First-principles data

At the DFT-r2SCAN level, BaCuCrF6 (barium copper chromium fluoride) in C2 (remark: doubtful) shows an electron band mass of 4.76 m_e.

At the MGGAC level, HfPt2Se6 (hafnium platinum selenide) in C2/m (remark: doubtful) shows an electron band mass of 0.70 m_e.